Calculated properties

At the r²SCAN+rVV10 level, one Ne atom in low-density a-SiO2 (at the bottleneck of one simulation cell, centered 2.93 Å from the nearest atom of the unperturbed glass, shortest guest–host contact Ne···O 2.95 Å) (remark: not checked against measurements; the glass is a bond-switching model; a lower path may be missing; the top is approximate, as no saddle converged) shows an E_a for permeation (highest transition state on the easiest route through the glass vs. the free gas) of -0.07 eV, a diffusion barrier (highest point on the lowest-barrier path through the glass, relative to the lowest-energy site) of 0.04 eV and a ΔZPE (permeation barrier) of 0.01 eV.